crystal; space group; method; computed band gap [eV]
barium lead calcium telluride (BaPb3Ca4Te8); I4/mmm; B3PW91; 2.09